CuHg2AlTeS3 in P1 by DFT (PBEsol) (remark: doubtful: the gap is so narrow that the bands may be inverted) → directionally averaged hole effective mass (harmonic mean) 0.360 m₀